PBEsol gives Si: the Si(001) surface with 2 P and 4 H added, structure 0c4691 a total energy change from the initial state of -3.88 eV.